Simulation summary

Cl-modified Cu(111) (9.1 Cl nm⁻² added to the bare surface), recoil ejection of CuCl from the surface, kick along the outward normal to the group CuCl as a whole with ligands that it shared with its neighbours, which has 9 Cu-Cu, 2 Cu-Cl and 2 Cl-Cu bonds to the surface and whose Cu lies 1.60 Å below the highest atom, 0.66 nm² cell at 0 K, one trajectory after a recoil of 5.297 eV
functional: r2SCAN molecular dynamics
z(16.43 fs) − z(0) for CuCl: 0.52 Å
z(33.85 fs) − z(0) for CuCl: 1.01 Å
z(54.49 fs) − z(0) for CuCl: 1.54 Å
z(76.49 fs) − z(0) for CuCl: 2.07 Å
z(97.16 fs) − z(0) for CuCl: 2.54 Å
z(120.81 fs) − z(0) for CuCl: 3.04 Å